Computed values

AuZr₂ (space group I4/mmm) by PBE → heat of formation -0.43 eV per atom
Al₉NbTa₂ (space group Fmmm), point defect Hf(Ta), 1 in 6 by PBE → DOS near EF (about ±0.4 eV) 0.206 states/eV per atom